Simulation summary

formula & case & functional & remark & log10 of the equilibrium site occupancy (fraction of sites) by the intact molecule at 250 °C, neglecting reactions \\
\hline
Cu native-oxide surrogate, Cu2O(100) with 5.6 bridging OH per square nanometer & ethanol adsorbed, in-plane cell area 1.43 nm², pressure of the gas 10 Pa & transition-state theory on optB88-vdW//r2SCAN+rVV10 & not checked against measurements & -5.7 \\